With ωB97M-V/SMD//B3LYP-D4, we obtain for the cleavage of the Si–N bond of the silicon nitride cluster model SiF₃-NHSiH₃ by H₃PO₄ in aqueous solution (4 further explicit waters, etchant at 1 mol/L, associative path) (remark: this method missed its lab check) an electronic energy of the fourth saddle point (hydrogen transfer) measured from the separated-reactant limit of -100.0 kJ mol⁻¹, an electronic energy change from the separate reactants to the fourth intermediate (adduct) of -103.2 kJ mol⁻¹, an electronic energy of TS5 (Si–N bond cleavage) relative to the separated reactants of -50.1 kJ mol⁻¹ and an electronic energy change from the isolated reactants to the product complex of -110.6 kJ mol⁻¹.
With ωB97M-V/SMD//B3LYP-D4, we obtain for Si–Si bond rupture in aqueous medium with HF₂⁻ as the etching species (silicon represented by the cluster Si(SiH₃)F₂–SiH₃) (4 further explicit waters, etchant at 1 mol/L, associative path) (remark: this method missed its lab check) an E(TS4) − E(separated reactants), 2 H transfers of -33.3 kJ mol⁻¹ and an electronic energy change from the isolated reactants to the product complex of -196.1 kJ mol⁻¹.
Calculations on the aqueous cleavage of the Si-O bond of SiF-O at a corner of the prism Si6O9, on the edge between its two triangles, whose other corners bear H (a cluster model of SiO2) by acid hydrolysis with H3O⁺ (3 further explicit waters, etchant at 1 mol/L, associative path) with ωB97M-V/SMD//B3LYP-D4 (remark: this method missed its lab check; a structure keeps a stray imaginary mode; probably too high, as the hydronium must stay beside the bond) yield a relative electronic energy of TS4 (Si–O bond breaking, separated reactants set to zero) of 31.9 kJ mol⁻¹.